Calculated properties

HSE06 hybrid DFT predicts that the (110) face of Al5Co4Ir (space group #123) (film thickness 8.1 Å) (remark: doubtful: it includes the strain energy of another functional's geometry) has a surface energy of 2.43 J/m². r2SCAN meta-GGA gives Ag3AuIn8 (space group Ibam) (remark: doubtful: the k-mesh, or the interpolation on it, may be too coarse) a lattice constant a of 9.641 Å, a lattice constant b of 11.59 Å and a lattice constant c of 9.631 Å.